DFT results

At the r2SCAN level, dinickel germanide (Ni2Ge) (#2) shows a density of states at the Fermi energy of 0.37 per eV per atom.

At the r2SCAN level, Ca2Pt4Ga3Sb (P-4m2) shows a density of states at the Fermi energy of 0.48 per eV per atom.

At the r2SCAN level, TaCrIr2 intermetallic (#139) shows a density of states at the Fermi energy of 0.68 per eV per atom.

According to r2SCAN, Sc5Mg2RuRh2 intermetallic (#127) has a density of states at the Fermi energy of 0.60 per eV per atom.